MgNbPt6 (space group P4/mmm) by r2SCAN → wavelength at the reflectance minimum 620 nm, dip reflectivity R_dip 56 %
ScMo5 (space group C2/m) by r2SCAN → wavelength at the reflectance minimum 400 nm, dip reflectivity R_dip 56 %
Ti2Ni9Pt (space group P4/mmm) by r2SCAN → wavelength at the reflectance minimum 620 nm, dip reflectivity R_dip 61 %
Ca2AgAl (space group P4/mmm) by r2SCAN → wavelength at the reflectance minimum 450 nm, dip reflectivity R_dip 44 %
CaY5Sb6 (space group C2/m) by r2SCAN+rVV10 → wavelength at the reflectance minimum 520 nm, dip reflectivity R_dip 31 %
ordered LaTe0.75S0.25 (space group R-3m) by r2SCAN+rVV10 → wavelength at the reflectance minimum 480 nm, dip reflectivity R_dip 14 %
Mg2Zn7 (space group R-3m) by r2SCAN → wavelength at the reflectance minimum 600 nm, dip reflectivity R_dip 71 %
Sr2Zn3In4Ga (space group P-4m2) by r2SCAN → wavelength at the reflectance minimum 490 nm, dip reflectivity R_dip 55 %
MgHfIrCu (space group F-43m) by r2SCAN → wavelength at the reflectance minimum 480 nm, dip reflectivity R_dip 34 %
Fe5Co3 (space group I4/mmm) by r2SCAN → wavelength at the reflectance minimum 410 nm, dip reflectivity R_dip 51 %
Rh2NbGe (space group I4/mmm) by r2SCAN → wavelength at the reflectance minimum 700 nm, dip reflectivity R_dip 51 %
MnFe2CuN (space group P4/mmm) by r2SCAN → wavelength at the reflectance minimum 450 nm, dip reflectivity R_dip 40 %
MgHfNi2 (space group P4/mmm) by r2SCAN → wavelength at the reflectance minimum 410 nm, dip reflectivity R_dip 39 %
SrGa4Sn2 (space group C2/c) by r2SCAN → wavelength at the reflectance minimum 490 nm, dip reflectivity R_dip 66 %
NiCuZn4 (space group C2/m) by r2SCAN → wavelength at the reflectance minimum 560 nm, dip reflectivity R_dip 48 %
BaMg4Ge2 (space group P42/mnm) by r2SCAN → wavelength at the reflectance minimum 440 nm, dip reflectivity R_dip 54 %
Ru2NbIn (space group P4/mmm) by r2SCAN → wavelength at the reflectance minimum 430 nm, dip reflectivity R_dip 52 %
Sr2CaPt4Sn3 (space group P-4m2) by r2SCAN → wavelength at the reflectance minimum 440 nm, dip reflectivity R_dip 35 %
Ta4CuGaC2 (space group P-6m2) by r2SCAN → wavelength at the reflectance minimum 440 nm, dip reflectivity R_dip 43 %
BaCaPdSi3 (space group Fmmm) by r2SCAN → wavelength at the reflectance minimum 490 nm, dip reflectivity R_dip 33 %
Ag2Zn2Al3 (space group C2/m) by r2SCAN → wavelength at the reflectance minimum 700 nm, dip reflectivity R_dip 73 %
SmCd2 (space group P6/mmm) by r2SCAN → wavelength at the reflectance minimum 500 nm, dip reflectivity R_dip 43 %
Ti2Rh2Au (space group P4/mbm) by r2SCAN → wavelength at the reflectance minimum 700 nm, dip reflectivity R_dip 50 %
Cs3Sn2I9 (space group P-3m1) by r2SCAN+rVV10 → wavelength at the reflectance minimum 610 nm, dip reflectivity R_dip 11 %